Computed values

Within r²SCAN+U, Sr6PuO8 [Fm-3m, #225] is found to have a field gradient Vzz (Sr) of 5.33 ×10²¹ V/m², a field gradient's asymmetry (Sr) of 0.64, a quadrupole coupling size (Sr) of 39.3 MHz and a highest NQR line (Sr) of 6.33 MHz.

CaBi6V4O20 [P-1] was studied in DFT-r2SCAN, where its distance to the next valence band equals 0.15 eV.

La6P2Se3S [C2/m, #12] was studied in r²SCAN+rVV10, where its unscreened plasma energy of free electrons equals 3.75 eV, its least unscreened plasma energy over polarisations equals 3.37 eV, its lowest plasmon equals 1.74 eV, its width of clear window above plasmon equals 0.07 eV, its sunlight absorbed by an opaque piece equals 53 % and its daylight through a 10 nm film equals 79 %.

C11H18O3S2 [C2, #5] was studied in r²SCAN+rVV10, where its electrons per atom (filled shells, S 3p) equals 4.1 and its band centre from the valence band top (filled shells, S 3p) equals -2.16 eV.

Sc6Rh5Pd [Immm, #71] was studied in DFT-r2SCAN, where its energy of formation equals -1.04 eV per atom.

Within r²SCAN+rVV10, NaAu2PSe4 [I222, #23] is found to have a mean electron mass of 0.87 electron masses.

Within DFT-r2SCAN, Zr3RuRh2Ga3 [P-62m] is found to have a field gradient Vzz (Zr) of -2.14 ×10²¹ V/m², a field gradient's asymmetry (Zr) of 0.21, a quadrupole coupling size (Zr) of 9.10 MHz, a highest NQR line (Zr) of 2.70 MHz, a field gradient Vzz (Ru) of 16.6 ×10²¹ V/m² and a field gradient's asymmetry (Ru) of 0.00.

CdIn2UCl8 [P2/m, #10] was studied in r²SCAN+U, where its volume equals 32.5 Å³ per atom.